At the r²SCAN+rVV10 level, the etch step (*Si)SiF3 + H2O(g) → *SiH + SiF3(OH)(g) (H2O breaking the last Si-Si back bond; once the site has reacted with 2 HF) on Si(111), with one H on each top Si atom (1.15 nm² cell) shows a zero-point correction to the activation barrier (from the adsorbed state) of -0.07 eV, a zero-point correction to the transition-state energy (relative to the separated reactants) of -0.01 eV, a zero-point correction to the adsorption energy before reaction of 0.06 eV and a zero-point correction to the reaction energy (from the separated reactants to the separated products) of -0.01 eV.